Computed values

1. β-Si3N4(0001) with 6.0 OH and 6.0 NH per nm², reaction MoF6 → MoF5* + F* (opening one of the surface's Si-N bonds), 1.50 nm² cell: r2SCAN+rVV10 (remark: other bonds change too; the slab has a lower form) Mo–N bond length of the newly formed bond in the product 1.98 Å, F–Si bond length of the newly formed bond in the product 1.61 Å